At the PET-OMat-S (machine-learned potential) level, AuInPd4 [Cmmm] shows a shear modulus (VRH average) of 41.53 GPa, a modulus of elasticity (Hill average) of 113.7 GPa, an isotropic Poisson ratio (VRH) of 0.369, a vL (polycrystal) of 4.019 km/s, a transverse sound velocity vt of the polycrystalline aggregate of 1.833 km/s and an elastic-constant Debye temperature TD of 241.6 K. At the HSE level, GaNiPtRh [F-43m] ((110) plane strained biaxially by +2.25%, remaining dimensions unchanged) shows a DOS within ~0.2 eV of EF of 0.341 states/eV per atom, a spin polarization near EF of -31.15 % and a largest atomic spin magnetic moment of 1.385 μ_B. According to r2SCAN+rVV10+SOC, Nb2Sn3S10 [C2/m] (+1.5% shear strain between [010] and [100]) (remark: doubtful: the cells may differ in a second way, such as a distortion that only some of them made, so their differences needn't come from the stated change) has a calculated band gap of 0.44 eV. According to r2SCAN-L, Al2InMn [I4/mmm] has an atomic volume of 16.0 A^3/atom. According to GGA-PBEsol, Cu2HgSnS4 [I-42m] (-3% biaxial strain in the (001) plane) has an atomic volume of 20.4 A^3/atom. According to r2SCAN+SOC, Ti3SiC [Cmcm] has an atomic volume of 13.5 A^3/atom. At the r2SCAN+D3(BJ) level, Se4SnZr [P2/m] (same cell size and shape as ZrPtSe4) shows a DOS within ~0.2 eV of EF of 0.075 states/eV per atom. At the SevenNet-0 (machine-learned potential) level, CrHfNaTe4 [Cm] shows a bulk modulus K of 20 GPa.